HfMnInS$_3$ (Cmcm, No. 63), neutral point defect Vac$_{\mathrm{In}}$, 36-site supercell, all Δμ = 0 relative to the elemental phases by vdW-DF2 (remark: not the ground state; doubtful: it includes the strain energy of another functional's geometry) -> defect formation enthalpy ΔH$_f$ -0.16 eV
Bi$_2$Sb$_2$STe$_5$ (Cm, No. 8), neutral point defect Vac$_{\mathrm{Sb}}$ (site 2 of 2), 30-site supercell, all Δμ = 0 relative to the elemental phases by PBEsol+D3 (remark: doubtful: it includes the strain energy of another functional's geometry) -> defect formation enthalpy ΔH$_f$ 2.42 eV
FePdNi (I4mm), neutral Fe vacancy, 27-atom cell, from the pure elements by PET-OMat-S (machine-learned potential) -> defect formation enthalpy ΔH$_f$ 1.63 eV
La$_8$Sb$_5$Te (I-4, No. 82), neutral point defect Vac$_{\mathrm{Sb}}$ (site 2 of 2), 28-site supercell, all Δμ = 0 relative to the elemental phases by PET-OMAD-S (machine-learned potential) -> defect formation enthalpy ΔH$_f$ 2.80 eV
Sr2Au6Ge3 (P31m), neutral Au vacancy (3-fold site), 33-atom cell, from the pure elements by OFR2 (remark: doubtful: it includes the strain energy of another functional's geometry) -> defect formation enthalpy ΔH$_f$ 1.26 eV
CaTiO3 (R-3), neutral Ca-on-Ti antisite, 40-atom cell, from the pure elements by hybrid DFT (HSE06) -> defect formation enthalpy ΔH$_f$ 7.29 eV
Pt$_2$NiAgCu$_8$ (P2/m, No. 10), neutral point defect C$_{\mathrm{i}}$, 24-site supercell, all Δμ = 0 relative to the elemental phases by DFT (r2SCAN) -> defect formation enthalpy ΔH$_f$ 1.32 eV
HfNb$_2$WN$_4$ (P-6m2, No. 187), neutral point defect Vac$_{\mathrm{W}}$, 32-site supercell, all Δμ = 0 relative to the elemental phases by hybrid DFT (HSE06) (remark: doubtful: it includes the strain energy of another functional's geometry) -> defect formation enthalpy ΔH$_f$ -0.95 eV
MgSc2InN (P4/mmm), neutral H interstitial, 30-atom cell, from the pure elements by DFT-LDA (remark: doubtful: it includes the strain energy of another functional's geometry) -> defect formation enthalpy ΔH$_f$ -0.26 eV
TaCuGe (Pnma, No. 62), neutral point defect Ta$_{\mathrm{Cu}}$, 24-site supercell, all Δμ = 0 relative to the elemental phases by hybrid DFT (HSE06) (remark: doubtful: it includes the strain energy of another functional's geometry) -> defect formation enthalpy ΔH$_f$ 0.98 eV
In$_3$GaP$_3$As (Amm2, No. 38), neutral point defect Vac$_{\mathrm{P}}$ (next to 4 In), 32-site supercell, all Δμ = 0 relative to the elemental phases by DFT (r2SCAN) -> defect formation enthalpy ΔH$_f$ 2.59 eV
In4GaAl2As7 (Cm), neutral As vacancy (site 2 of 7), 42-atom cell, from the pure elements by DFT (r2SCAN) (remark: doubtful) -> defect formation enthalpy ΔH$_f$ 3.15 eV
Y$_5$NiPb$_3$ (P6$_3$/mcm, No. 193), neutral point defect Pb$_{\mathrm{Y}}$ (8-fold site), 36-site supercell, all Δμ = 0 relative to the elemental phases by PET-OMat-S (machine-learned potential) -> defect formation enthalpy ΔH$_f$ 1.17 eV
Y$_3$O (P6$_3$22, No. 182), neutral point defect N$_{\mathrm{i}}$, 24-atom supercell, Y-rich conditions by DFT (r2SCAN) -> defect formation enthalpy ΔH$_f$ -3.45 eV
Mg$_9$LaRh$_3$ (P-1, No. 2), neutral point defect Vac$_{\mathrm{Rh}}$ (next to 10 Mg), 26-site supercell, all Δμ = 0 relative to the elemental phases by DFT (PBEsol) -> defect formation enthalpy ΔH$_f$ 1.84 eV
Ca$_2$ScPt$_7$P$_3$ (I-4m2, No. 119), neutral point defect Vac$_{\mathrm{Pt}}$ (site 3 of 4), 26-site supercell, all Δμ = 0 relative to the elemental phases by BEEF-vdW (remark: doubtful: it includes the strain energy of another functional's geometry) -> defect formation enthalpy ΔH$_f$ 1.53 eV